First-principles data

Mn2Pd9In [P4/mmm] by DFT (r2SCAN) -> magnetisation μ0M 0.63 T, spin polarisation at the Fermi level -37 %
Cu2AlCl6 [P-1] by r²SCAN+U+rVV10 -> magnetisation μ0M 0.054 T
RbAm2SbS8 [Cm] by r²SCAN+rVV10 -> magnetisation μ0M 0.38 T, spin polarisation at the Fermi level 100 %
Ti4Fe3Ir [P4/mmm] by DFT (r2SCAN) -> magnetisation μ0M 0.11 T, spin polarisation at the Fermi level 38 %
K3Pu2ZrSe6 [C2/m] by r²SCAN+rVV10 -> magnetisation μ0M 0.37 T, spin polarisation at the Fermi level 100 %
CuCoS4 [P2/m] by DFT (r2SCAN) -> magnetisation μ0M 0.14 T, spin polarisation at the Fermi level 17 %
Nb2Ni9Cu [P4/mmm] by DFT (r2SCAN) -> magnetisation μ0M 0.035 T, spin polarisation at the Fermi level -58 %
Sc2Co2Sn [Immm] by DFT (r2SCAN) -> magnetisation μ0M 0.15 T, spin polarisation at the Fermi level -8 %
Li2YNpCl8 [P2/m] by r²SCAN+rVV10 -> magnetisation μ0M 0.15 T
Rb2KFeOF5 [I4mm] by r²SCAN+U -> magnetisation μ0M 0.27 T
CrSn2V3(PO4)6 [P1] by r²SCAN+U -> magnetisation μ0M 0.18 T
Ra4US6 [R-3c] by r²SCAN+rVV10 -> magnetisation μ0M 0.067 T
Mn2Pd3Au3 [Immm] by DFT (r2SCAN) -> magnetisation μ0M 0.80 T, spin polarisation at the Fermi level 14 %
scheelite-type ytterbium(III) phosphate by DFT (r2SCAN) -> magnetisation μ0M 0.19 T
Rb2MnIr3O12 [R-3m] by DFT (r2SCAN) -> magnetisation μ0M 0.12 T, spin polarisation at the Fermi level 39 %
KEuSiS4 [P2_1] by DFT (r2SCAN) -> magnetisation μ0M 0.39 T